r2SCAN+rVV10 predicts that a free-standing (111) slab of polar orthorhombic (Pca21) HfO2 with 5 cation layers (P ∥ c, 4 H2O(ads) per face and 1 H⁺ transferred (+ face → − face) per 45 Å² cell) (remark: not checked against measurements) has an effective coordination number (ECN) in cation layer 1, counting from the positively polarised face of 6.8, an effective coordination number (ECN) in cation layer 2, counting from the positively polarised face of 6.8, an effective coordination number (ECN) in cation layer 3, counting from the positively polarised face of 6.8, an effective coordination number (ECN) in cation layer 4, counting from the positively polarised face of 6.8 and an effective coordination number (ECN) in cation layer 5, counting from the positively polarised face of 6.7.
HSE06 hybrid DFT predicts that CsHg2 (Imma) (r2SCAN structure, axes a < b < c) has a Fermi velocity averaged over the Fermi surface of 5.09 ×10⁵ m/s.
r2SCAN+rVV10//rev-vdW-DF2 gives CpH adsorbed on Si-terminated CoSi2(111) (remark: the same calculation in rev-vdW-DF2 missed its lab check on binding energies) a G_ads (harmonic), 10 Pa, 200 °C of 0.04 eV, a G_ads (harmonic), 10 Pa, 300 °C of 0.34 eV and a G_ads (harmonic), 10 Pa, 400 °C of 0.63 eV.
r2SCAN-D4//ωB97X-D3(BJ) gives the gas-phase electron-impact dissociative ionization e + CF3CF=CHF → F⁺ + CF3CFCH + 2e (parent molecule: (Z)-1,2,3,3,3-pentafluoropropene) a thermochemical reaction threshold ΔE(0 K) of 22.62 eV.
r2SCAN+rVV10 predicts that a vacuum-separated Hf0.5Zr0.5O2 (001) slab containing 6 cation layers and constructed from the monoclinic structure (space group P21/c) (alternating planes of hafnium and zirconium, 1 by 2 cell, pristine surfaces) (remark: not checked against measurements) has an interlayer spacing between cation layers 1 and 2 (numbered from the surface, averaged over both faces) of 2.622 Å, an interlayer spacing between cation layers 2 and 3 (numbered from the surface, averaged over both faces) of 2.627 Å and an interlayer spacing between cation layers 3 and 4 (numbered from the surface, averaged over both faces) of 2.627 Å.
vdW-DF2 predicts that CH3F/W(110), clean surface (molecular adsorption, coverage 0.88 nm⁻²) has a length of the shortest adsorbate-to-surface F-W bond of 2.56 Å.
PBE0-D3(BJ)//ωB97X-D3(BJ) gives the gas-phase ion-pair formation e⁻ + MeCN → CMe⁻ + N⁺ + e⁻ (parent molecule: acetonitrile) (remark: not checked against measurements) a thermochemical reaction threshold ΔE(0 K) of 23.29 eV.
r2SCAN ΔSCF on r2SCAN+rVV10 geometries gives a C atom (in C6H5S; bonded to 2 C and S, and to Co of the surface) of reacted PhSH (split into C6H5S (on Co) and H (on Co)) on clean Co(0001) (coverage = 1.19/nm2) (remark: not checked against measurements; other products may be lower) a core-level C 1s binding-energy shift (relative to C bonded to 2 C and S in gaseous PhSH, after adding the adsorbate-free surface's work function) of -1.49 eV, an initial-state part of the C 1s shift (relative to C bonded to 2 C and S in gaseous PhSH, after adding the adsorbate-free surface's work function) of 1.49 eV and a final-state (screening) part of the C 1s shift (relative to C bonded to 2 C and S in gaseous PhSH, after adding the adsorbate-free surface's work function) of -2.98 eV.
HSE06 hybrid DFT gives Re on Mo's site in 2H-MoSe2 (P63/mmc) (remark: a charge may not be stable) a q_min (lowest stable charge state) of -1 e.
r2SCAN meta-GGA gives a Ga atom (bonded to 4 O; 3.11 Å from the defect) at interstitial H (charge -1; as H on metal; nearest metals Ga at 1.5 Å, Ga at 2.3 Å, Zn at 2.5 Å, Zn at 3.0 Å and Ga at 3.1 Å) in amorphous indium gallium zinc oxide with an atomic ratio of In:Ga:Zn = 1:1:4 (remark: such values missed their lab check; a learned potential made the glass; usually not the lowest form at this charge; the sign means little, as η is near 1) a ⁷¹Ga NMR quadrupolar coupling parameter C_Q of -6.9 MHz and a quadrupole asymmetry parameter η of 0.97.
PBE0-D3(BJ)//ωB97X-D3(BJ) predicts that the gas-phase dissociative electron attachment e⁻ + Me-amd → CH3NC(CH3)N⁻ + CH3 (parent molecule: the neutral radical of the N,N'-dimethylacetamidinato ligand) (remark: not checked against measurements) has a thermochemical reaction threshold ΔE(0 K) of 1.45 eV.
CCSD(T)//ωB97X-D3(BJ) gives the gas-phase dissociative electron attachment e⁻ + 1-C4H8 → CH3CHCHCH2 + H⁻ (parent molecule: 1-butene) (remark: not checked against measurements) a thermochemical reaction threshold ΔE(0 K) of 2.85 eV.
r2SCAN+rVV10 + spin-orbit coupling gives Si substituting for S in free-standing monolayer 1T-HfS2 (remark: depends on the cell's size; one charge is never the lowest in HSE06 (negative U); such values missed their lab check) an E(+/0) - E_VBM of 1.13 eV, an E_CBM - E(+/0) of 0.43 eV and a CTL (+1/0) w.r.t. vacuum of -5.51 eV.
r2SCAN+rVV10 gives polar orthorhombic ZrO2 (space group 29) with cation-site Y at 12.5% and compensating O vacancies on 3.12% of the O sublattice ((111)-oriented film at +2% biaxial strain, single Zr28Y4O62 special quasirandom structure) (remark: the polar phase is strongly distorted; a more distorted form of the stress-free polar phase is lower) a calculated density of 5.716 g cm⁻³ and an effective frequency of the polar phonons of 235 cm⁻¹.
r2SCAN+rVV10 gives the etch step *Ti + *OH + HCl(g) → *Ti-Cl + H2O(g) (HCl turning OH into H2O; once the site has reacted with 1 HCl) on pristine anatase TiO2(101) (in-plane supercell area: 1.16 nm2) a zero-point energy contribution to the activation energy from the adsorbed state of -0.03 eV, a zero-point vibrational energy correction to the TS energy, with separated reactants as the zero of energy of 0.01 eV, a zero-point correction to the adsorption energy before reaction of 0.04 eV and a ZPE(separated products) − ZPE(separated reactants) of 0.06 eV.
r2SCAN meta-GGA gives interstitial molybdenum diffusion in trigonal Ta2N (P-31m) a Bader charge of Mo in the lowest-energy configuration of -0.64 e, a m_Mo, lowest-energy state of 0.0 μ_B, a defect relaxation volume in the ground state of 21.6 Å^3, a minimum Mo-N distance in the ground state of 2.31 Å and a minimum Mo-Ta distance in the ground state of 2.35 Å.
r2SCAN meta-GGA predicts that shear displacement of 1/3[-1-123] across the (11-22) slip plane in hexagonal Zr (P6_3/mmc) (remark: not checked against measurements) has an unstable stacking fault energy γ_usf with relaxation only normal to the slip plane of 1043 mJ/m², a position of the unstable stacking fault as a fraction of the slip vector (normal relaxation only) of 0.69 and a peak restoring shear stress from the GSFE curve, normal-only relaxation of 9.12 GPa.
rev-vdW-DF2 gives F on Se's site in free-standing monolayer 1T-SnSe2 (remark: depends on the cell's size; a lower bound, as the guest's own compounds aren't counted; not checked against measurements) a formation energy of the neutral defect under Sn-rich conditions, with μ_F referenced to F2 gas of -3.07 eV and a formation energy of the neutral defect under Se-rich conditions, with μ_F referenced to F2 gas of -2.66 eV.
binary-encounter-Bethe (BEB) theory on Hartree-Fock orbitals with an ωB97M-V threshold predicts that gaseous Ru(allyl)Cl(CO) (name: (allyl)(carbonyl)chlororuthenium) (remark: not checked against measurements; Hartree-Fock's electronic state may differ from DFT's) has an electron-impact total ionization cross section (TICS) at 70 eV of 17.4 Å², an electron-impact total ionization cross section (TICS) at 100 eV of 17.2 Å², an electron-impact total ionization cross section (TICS) at 200 eV of 14.0 Å², an electron-impact total ionization cross section (TICS) at 500 eV of 8.39 Å² and an electron-impact total ionization cross section (TICS) at 1000 eV of 5.13 Å².
PBE0-D3(BJ)//ωB97X-D3(BJ) gives the appearance of F⁺ from gaseous WF3Cl2 under electron impact (co-products: WF2Cl2 + 2 e⁻) (remark: not checked against measurements) a thermochemical reaction threshold ΔE(0 K) of 22.16 eV.
a collision-limit estimate on ωB97M-V//PBE0-D3(BJ) gives the gas-phase reaction BiMe2(OtBu) → BiMe2 + OtBu (remark: not checked against measurements) a log₁₀ of the upper-bound high-pressure-limit rate coefficient in s⁻¹ at 200 °C of -9.0, a log₁₀ of the upper-bound high-pressure-limit rate coefficient in s⁻¹ at 300 °C of -4.0 and a log₁₀ of the upper-bound high-pressure-limit rate coefficient in s⁻¹ at 400 °C of -0.6.
CCSD(T)//ωB97X-D3(BJ) predicts that gaseous CH2NMe2 (name: dimethylaminomethyl radical) has a first adiabatic ionization energy of 5.46 eV.
r2SCAN with a full core hole predicts that an O atom (neighbours Zn at 1.91 Å (which has 4 O), Zn at 1.95 Å (4 O), In at 2.09 Å (6 O)) in amorphous oxide of In and Zn in the atomic ratio 1:1 (defect-free, melt-quenched sample 2, broadened by 1 eV, energy scale aligned to the experimental peak of ZnO) (remark: not checked against measurements; a learned potential made the glass) has an O K-edge XAS peak cross-section (1st of 3 peaks) of 0.84 Mb, a peak absorption cross section at the oxygen K edge (2nd peak out of 3) of 0.68 Mb and an oxygen K-edge X-ray absorption cross section at peak 3 of 3 of 0.46 Mb.
r2SCAN+rVV10 gives the etch step *AlH + *H → AlH2(g) (the Al is an adatom, and takes H from the terrace) on Al(111) with 8.2 H/nm² on the terrace (in-plane supercell area: 1.10 nm2) (remark: not checked against measurements) a barrier height of 0.28 eV and a reverse activation energy from the adsorbed products of 0.63 eV.